Computed values

We ran RPBE//rev-vdW-DF2 on the reaction HCOOH* → HCOO* + H* on Mo(110) precovered with 10.7 CO per nm² (1.12 nm² cell) (remark: the reactant is unbound in this method, so this means little) and found that its activation barrier from the adsorbed reactant is 0.99 eV.
When the transfer of hfac from adsorbed BOC(CF3)(CHC(CF3)(O)) to the Ir(100) surface to leave an adsorbed B atom (hfac: hexafluoroacetylacetonate) is calculated with RPBE//rev-vdW-DF2, the activation barrier from the adsorbed reactant is 1.06 eV.